DFT results

sX-LDA gives an Al1 As2 Ga3 Sb2(010) slab in #8 (10.5 Å thin film) a calculated bandgap energy of 0.89 eV.

HSE gives an Al2 In1 Ni3(101) slab in #123 (11.1 Å thin film) a calculated bandgap energy of 0.00 eV.